Simulation summary

WMoIrCu5 in Amm2 by MS2 → calculated band gap 0.00 eV